Simulation summary

ωB97X-D3(BJ) predicts that the pre-reaction complex of the gas-phase protolysis Ti(CH3)Cl3 + HN(CH3)2 → Ti(N(CH3)2)(CH3)Cl2 + HCl (in the singlet electronic state) has a Ti-Cl distance (bond that the reaction breaks) of 2.29 Å, a Ti-Cl Mayer bond order (bond that the reaction breaks) of 0.97, a H-N distance (bond that the reaction breaks) of 1.02 Å, a H-N Mayer bond order (bond that the reaction breaks) of 0.93, a Ti-N distance (bond that the reaction forms) of 2.22 Å and a Ti-N Mayer bond order (bond that the reaction forms) of 0.48.